Compound, Symmetry, Functional, Formation energy [eV per atom]
Ba3Au4 intermetallic, "Immm, orthorhombic", r2SCAN meta-GGA, -0.80